First-principles data

K2PtS2 in Immm, no. 71
functional: r2SCAN
electric field gradient Vzz at K: 1.25 ×10²¹ V/m²
(Vxx − Vyy)/Vzz at the K site: 0.79
K quadrupolar coupling constant CQ (absolute value): 1.82 MHz
K NQR frequency ν_NQR (highest line): 1.00 MHz
electric field gradient Vzz at S: -10.5 ×10²¹ V/m²
(Vxx − Vyy)/Vzz at the S site: 0.60

Ca2CuZn3 in Fmmm, no. 69
functional: r2SCAN
wavelength at the reflectance minimum: 610 nm
reflectance at the dip minimum: 67 %

ZrNi2ZnAl4 in I4/mmm, no. 139
functional: r2SCAN
volume per atom: 14.4 Å^3/atom

Ca4TiN4 in P-1, no. 2
functional: r2SCAN
average Bader volume of Ca: 13.3 Å³
average Bader volume of Ti: 9.0 Å³
average Bader volume of N: 19.7 Å³

VCoRu2 in P4/mmm
functional: r2SCAN
logarithmic derivative of the magnetic moment with respect to volume: 3.40
bulk modulus: 261 GPa

Au2Zn2Ga in Pmmn
functional: r2SCAN
DOS at the Fermi level (SOC included): 0.30 per eV per atom

Ca2NiPd3Sb4 in P-4m2, no. 115
functional: HSE06
calculated band-gap energy (incl. SOC): 0.00 eV

Ti6C5F in C2/m, no. 12
functional: r2SCAN
average Bader volume of Ti: 8.2 Å³
average Bader volume of C: 13.1 Å³
average Bader volume of F: 10.4 Å³